DFT results

We ran B3LYP-D4/C-PCM on the second transition state in the aqueous cleavage of the Ge-O bond of Ge(GeH3)(OH)2-OGeH3 (a cluster model of germanium's native oxide) by HF2⁻ (3 further explicit waters, etchant at 1 mol/L, associative path; at this point: Ge-O breaks and H transfer) and found that its interatomic distance r(Ge-O) for the bond to the departing group is 2.064 angstrom and its absolute value of the imaginary frequency is 75 cm-1.